| formula | system | theory | remark | result |
|---|---|---|---|---|
| amorphous In-Zn oxide (In:Zn = 2:1) | Zn atom (bonded to 3 O; to 4 O without the defect; 2.75 Å from the defect) at interstitial H (charge -1; as a hydroxyl; nearest metals In at 2.4 Å, In at 2.6 Å, Zn at 2.7 Å, Zn at 2.7 Å and In at 2.8 Å) | LAK on r2SCAN geometries | such values missed their lab check; a learned potential made the glass; it may ionize in a larger cell; metals trap two of the electrons, and in HSE06 such forms are almost never as stable as charge +1 | C_Q(⁶⁷Zn) 31.9 MHz |
| amorphous InZnO_x (In/Zn = 1/1) | Zn atom (bonded to 4 O; 3.75 Å from the defect) at an O vacancy (charge +2; the missing O was bonded to 4 In; nearest metals In at 2.2 Å, In at 2.3 Å, In at 2.4 Å, In at 2.8 Å and Zn at 3.2 Å) | HSE06 on r2SCAN geometries | such values missed their lab check; a learned potential made the glass | C_Q(⁶⁷Zn) 18.4 MHz |
| amorphous In-Zn oxide (In:Zn = 1:2) | Zn atom (with a share of the trapped electrons; neighbours O at 2.00, 2.00 and 2.15 Å; nearest metal Zn at 2.35 Å; 3.92 Å from the defect) at interstitial H (charge -1; as a hydroxyl; nearest metals Zn at 2.2 Å, In at 2.5 Å, Zn at 2.5 Å, Zn at 2.6 Å and Zn at 2.7 Å) | DFT (r2SCAN) | such values missed their lab check; a learned potential made the glass; it may ionize in a larger cell; metals trap two of the electrons, and in HSE06 such forms are almost never as stable as charge +1; includes a lasting rearrangement of the glass; the sign means little, as η is near 1 | C_Q(⁶⁷Zn) 19.5 MHz; electric-field-gradient (EFG) asymmetry η 0.85 |
| amorphous In-Zn oxide (In:Zn = 1:5) | Zn atom (bonded to 4 O; 2.93 Å from the defect) at interstitial H (charge -1; as H on metal; nearest metals Zn at 1.7 Å, Zn at 1.7 Å, Zn at 2.9 Å, Zn at 3.1 Å and Zn at 3.2 Å) | DFT (r2SCAN) | such values missed their lab check; a learned potential made the glass; usually not the lowest form at this charge | C_Q(⁶⁷Zn) -28.1 MHz; electric-field-gradient (EFG) asymmetry η 0.35 |
| amorphous Ga-Zn oxide (Ga:Zn = 1:5) | Zn atom (bonded to 4 O at 1.89 to 2.03 Å), defect-free, quenched sample 3 | DFT (r2SCAN) | such values missed their lab check; a learned potential made the glass; the sign means little, as η is near 1 | C_Q(⁶⁷Zn) 15.3 MHz; electric-field-gradient (EFG) asymmetry η 0.91 |
| amorphous GaZnO_x (Ga/Zn = 1/1) | Zn atom (bonded to 4 O; 3.74 Å from the defect) at an O vacancy holding one H (charge +1; as H on metal; the missing O was bonded to 2 Ga and 1 Zn; nearest metals Ga at 1.8 Å, Ga at 2.7 Å, Zn at 3.0 Å, Zn at 3.5 Å and Ga at 3.6 Å) | LAK on r2SCAN geometries | such values missed their lab check; a learned potential made the glass; the sign means little, as η is near 1 | C_Q(⁶⁷Zn) -19.0 MHz |
| amorphous multicomponent oxide with In, Ga and Zn cations in a mole ratio of 1:3:6 | Zn atom (with a share of the trapped electrons; neighbours O at 1.94, 2.00 and 2.03 Å; nearest metal Zn at 2.45 Å; 1.77 Å from the defect) at an O vacancy (charge 0; the missing O was bonded to 4 Zn; nearest metals Zn at 1.6 Å, Zn at 1.8 Å, Zn at 1.8 Å, Zn at 2.9 Å and Zn at 3.1 Å) | DFT (r2SCAN) | such values missed their lab check; a learned potential made the glass | C_Q(⁶⁷Zn) 18.9 MHz; electric-field-gradient (EFG) asymmetry η 0.12 |
| amorphous multicomponent oxide with In, Ga and Zn cations in a mole ratio of 2:1:1 | Zn atom (bonded to 4 O; 3.97 Å from the defect) at an O vacancy (charge +2; the missing O was bonded to 3 In and 1 Ga; nearest metals In at 2.2 Å, In at 2.3 Å, Ga at 2.4 Å, In at 2.5 Å and In at 3.3 Å) | LAK on r2SCAN geometries | such values missed their lab check; a learned potential made the glass | C_Q(⁶⁷Zn) 26.0 MHz |
| amorphous multicomponent oxide with In, Ga and Zn cations in a mole ratio of 2:1:2 | Zn atom (bonded to 4 O; 3.63 Å from the defect) at interstitial H (charge -1; as a hydroxyl; nearest metals Zn at 2.5 Å, In at 2.8 Å, In at 3.0 Å, In at 3.1 Å and Zn at 3.2 Å) | HSE06 on r2SCAN geometries | such values missed their lab check; a learned potential made the glass; metals trap two of the electrons, and in HSE06 such forms are almost never as stable as charge +1 | C_Q(⁶⁷Zn) -17.4 MHz |
| amorphous InZnO_x (In/Zn = 1/3) | Zn atom (bonded to 4 O; 3.82 Å from the defect) at interstitial H (charge +1; as a hydroxyl; nearest metals Zn at 2.4 Å, Zn at 2.5 Å, In at 2.6 Å, In at 2.9 Å and Zn at 2.9 Å) | DFT (r2SCAN) | such values missed their lab check; a learned potential made the glass; includes a lasting rearrangement of the glass | C_Q(⁶⁷Zn) 20.3 MHz; electric-field-gradient (EFG) asymmetry η 0.35 |
| amorphous GaZnO_x (Ga/Zn = 5/1) | Zn atom (bonded to 5 O; 3.53 Å from the defect) at an O vacancy (charge 0; the missing O was bonded to 3 Ga; nearest metals Ga at 1.5 Å, Ga at 1.6 Å, Ga at 2.3 Å, Ga at 3.4 Å and Ga at 3.4 Å) | HSE06 on r2SCAN geometries | such values missed their lab check; a learned potential made the glass; the sign means little, as η is near 1 | C_Q(⁶⁷Zn) 12.9 MHz |
| amorphous multicomponent oxide with In, Ga and Zn cations in a mole ratio of 1:2:1 | Zn atom (bonded to 4 O at 1.91 to 2.04 Å), quenched structure 6, no defects | HSE06 on r2SCAN geometries | such values missed their lab check; a learned potential made the glass | C_Q(⁶⁷Zn) -16.3 MHz |
| amorphous multicomponent oxide with In, Ga and Zn cations in a mole ratio of 1:1:4 | Zn atom (bonded to 4 O; 2.11 Å from the defect) at an O vacancy (charge +2; the missing O was bonded to 1 In, 1 Ga and 2 Zn; nearest metals Zn at 2.1 Å, Zn at 2.3 Å, Ga at 2.3 Å, In at 2.6 Å and Ga at 2.9 Å) | DFT (r2SCAN) | such values missed their lab check; a learned potential made the glass | C_Q(⁶⁷Zn) 36.2 MHz; electric-field-gradient (EFG) asymmetry η 0.42 |
| amorphous InZnO_x (In/Zn = 5/1) | Zn atom (bonded to 5 O; 3.48 Å from the defect) at an O vacancy holding two H (charge +2; as one H on metal and a hydroxyl; the missing O was bonded to 3 In; nearest metals In at 2.0 Å, In at 2.1 Å, In at 2.3 Å, Zn at 3.4 Å and In at 3.6 Å) | LAK on r2SCAN geometries | such values missed their lab check; a learned potential made the glass | C_Q(⁶⁷Zn) -18.1 MHz |
| amorphous multicomponent oxide with In, Ga and Zn cations in a mole ratio of 2:3:1 | Zn atom (bonded to 3 O and 1 H; to 4 O without the defect; 1.77 Å from the defect) at interstitial H (charge -1; as H on metal; nearest metals Ga at 1.7 Å, Zn at 1.8 Å, Ga at 2.7 Å, Ga at 3.1 Å and In at 3.2 Å) | DFT (r2SCAN) | such values missed their lab check; a learned potential made the glass; usually not the lowest form at this charge | C_Q(⁶⁷Zn) 16.2 MHz; electric-field-gradient (EFG) asymmetry η 0.21 |
| amorphous multicomponent oxide with In, Ga and Zn cations in a mole ratio of 2:1:3 | Zn atom (bonded to 4 O; to 5 O without the defect; 2.42 Å from the defect) at interstitial H (charge -1; as H on metal; nearest metals Zn at 1.6 Å, In at 1.9 Å, Zn at 2.4 Å, Zn at 2.5 Å and Ga at 2.9 Å) | LAK on r2SCAN geometries | such values missed their lab check; a learned potential made the glass; usually not the lowest form at this charge | C_Q(⁶⁷Zn) 21.0 MHz |
| amorphous multicomponent oxide with In, Ga and Zn cations in a mole ratio of 3:1:2 | Zn atom (bonded to 4 O; 3.25 Å from the defect) at an O vacancy holding one H (charge -1; as H on metal; the missing O was bonded to 3 In and 1 Ga; nearest metals In at 2.0 Å, Ga at 2.1 Å, In at 2.2 Å, In at 2.2 Å and Zn at 3.3 Å) | HSE06 on r2SCAN geometries | such values missed their lab check; a learned potential made the glass; it may ionize in a larger cell; metals trap two of the electrons, and in HSE06 such forms are almost never as stable as charge +1 | C_Q(⁶⁷Zn) 10.1 MHz |
| amorphous multicomponent oxide with In, Ga and Zn cations in a mole ratio of 5:1:3 | Zn atom (bonded to 4 O; 2.74 Å from the defect) at interstitial H (charge -1; as a hydroxyl; nearest metals Zn at 2.3 Å, Zn at 2.4 Å, In at 2.5 Å, Zn at 2.7 Å and Ga at 2.8 Å) | LAK on r2SCAN geometries | such values missed their lab check; a learned potential made the glass; the structure isn't a minimum in HSE06; it may ionize in a larger cell; metals trap two of the electrons, and in HSE06 such forms are almost never as stable as charge +1; includes a lasting rearrangement of the glass | C_Q(⁶⁷Zn) -22.3 MHz |
| InGaZnO4 with an amorphous structure | Zn atom (bonded to 4 O; 3.63 Å from the defect) at an O vacancy holding one H (charge -1; as H on metal; the missing O was bonded to 1 In and 2 Ga; nearest metals Ga at 1.7 Å, Ga at 1.8 Å, In at 2.4 Å, Zn at 2.8 Å and Zn at 3.2 Å) | HSE06 on r2SCAN geometries | such values missed their lab check; a learned potential made the glass; metals trap two of the electrons, and in HSE06 such forms are almost never as stable as charge +1 | C_Q(⁶⁷Zn) 24.4 MHz |
| amorphous multicomponent oxide with In, Ga and Zn cations in a mole ratio of 1:4:1 | Zn atom (with a share of the trapped electrons; neighbours O at 1.96 and 2.06 Å; H at 2.23 Å; nearest metal Ga at 2.41 Å; 1.56 Å from the defect) at an O vacancy holding one H (charge -1; as H on metal; the missing O was bonded to 2 Ga and 1 Zn; nearest metals Zn at 1.6 Å, Ga at 1.7 Å, Ga at 1.9 Å, Ga at 3.2 Å and Ga at 3.2 Å) | DFT (r2SCAN) | such values missed their lab check; a learned potential made the glass; metals trap two of the electrons, and in HSE06 such forms are almost never as stable as charge +1 | C_Q(⁶⁷Zn) 36.2 MHz; electric-field-gradient (EFG) asymmetry η 0.60 |
| amorphous In-Ga-Zn oxide (In:Ga:Zn = 3:2:1) | Zn atom (with a share of the trapped electrons; neighbours O at 2.01, 2.09 and 2.11 Å; nearest metal Ga at 2.65 Å; 1.59 Å from the defect) at an O vacancy (charge 0; the missing O was bonded to 1 In, 1 Ga and 1 Zn; nearest metals Zn at 1.6 Å, Ga at 1.6 Å, In at 2.2 Å, Ga at 3.2 Å and Ga at 3.7 Å) | HSE06 on r2SCAN geometries | such values missed their lab check; a learned potential made the glass | C_Q(⁶⁷Zn) -20.4 MHz; electric-field-gradient (EFG) asymmetry η 0.74 |
| amorphous GaZnO_x (Ga/Zn = 1/2) | Zn atom (bonded to 4 O; 3.92 Å from the defect) at an O vacancy (charge 0; the missing O was bonded to 1 Ga and 3 Zn; nearest metals Zn at 1.4 Å, Ga at 1.7 Å, Zn at 2.5 Å, Zn at 2.7 Å and Zn at 2.8 Å) | LAK on r2SCAN geometries | such values missed their lab check; a learned potential made the glass | C_Q(⁶⁷Zn) 30.7 MHz |
| amorphous GaZnO_x (Ga/Zn = 2/1) | Zn atom (bonded to 4 O; 3.82 Å from the defect) at an O vacancy holding one H (charge +1; as H on metal; the missing O was bonded to 2 Ga and 2 Zn; nearest metals Zn at 1.9 Å, Ga at 1.9 Å, Zn at 2.4 Å, Ga at 2.4 Å and Zn at 3.4 Å) | DFT (r2SCAN) | such values missed their lab check; a learned potential made the glass | C_Q(⁶⁷Zn) 25.8 MHz; electric-field-gradient (EFG) asymmetry η 0.76 |
| amorphous multicomponent oxide with In, Ga and Zn cations in a mole ratio of 1:3:2 | Zn atom (bonded to 4 O; 2.87 Å from the defect) at interstitial H (charge +1; as a hydroxyl; nearest metals Ga at 2.4 Å, In at 2.6 Å, Ga at 2.7 Å, Zn at 2.9 Å and Ga at 3.2 Å) | DFT (r2SCAN) | such values missed their lab check; a learned potential made the glass | C_Q(⁶⁷Zn) 13.8 MHz; electric-field-gradient (EFG) asymmetry η 0.24 |
| amorphous multicomponent oxide with In, Ga and Zn cations in a mole ratio of 1:1:2 | Zn atom (bonded to 4 O; 3.76 Å from the defect) at an O vacancy (charge +2; the missing O was bonded to 1 Ga and 3 Zn; nearest metals Zn at 2.1 Å, Zn at 2.3 Å, Ga at 2.9 Å, Zn at 2.9 Å and Zn at 3.4 Å) | HSE06 on r2SCAN geometries | such values missed their lab check; a learned potential made the glass | C_Q(⁶⁷Zn) -19.6 MHz |
| amorphous In-Ga-Zn oxide (In:Ga:Zn = 5:1:6) | Zn atom (bonded to 4 O; 2.79 Å from the defect) at an O vacancy with one H 2.7 Å away (charge -1; as H on metal; the missing O was bonded to 2 In and 2 Zn; the metals nearest to the vacant site are In at 1.7 Å, Zn at 1.9 Å, In at 2.0 Å, Zn at 2.7 Å and Ga at 3.6 Å) | HSE06 on r2SCAN geometries | such values missed their lab check; a learned potential made the glass; it may ionize in a larger cell; metals trap two of the electrons, and in HSE06 such forms are almost never as stable as charge +1 | C_Q(⁶⁷Zn) -26.5 MHz |